DFT results

Formula, System, Method, Remark, Oxygen-17 quadrupolar coupling C_Q [MHz]
amorphous InGaZnO4 (cooled at 270 K/ps), "O atom (bonded to 2 In, 1 Ga and 1 Zn; 3.93 Å from the defect) at interstitial H (charge -1; as H on metal; nearest metals In at 1.7 Å, Zn at 3.0 Å, Ga at 3.2 Å, Zn at 3.4 Å and Zn at 3.5 Å)", HSE06 on r2SCAN geometries, such values missed their lab check; a learned potential made the glass; usually not the lowest form at this charge, 1.71